When tetragonal BaMgO<sub>2</sub> (barium magnesium oxide) [P4/nmm] is calculated with PBEsol, the static dielectric constant is 22.0.